Compound & Case & Functional & Remark & Work function φ [eV] \\
\hline
ordered W$_{0.5}$Mo$_{0.5}$Te$_2$ & P replacing Te (site 2 of 4) in a sheet, x_P = 12.5% & optB88-vdW & doubtful & 4.69 \\